Calculated properties

We ran r²SCAN+D3(BJ)-ATM on La4OSn2 in I4/mmm, No. 139 and found that its formation energy is -1.49 eV/atom. We ran PBEsol on the (010) surface of B4PAs2Sb in Cm (8.5 Å film) and found that its EA is 4.87 eV.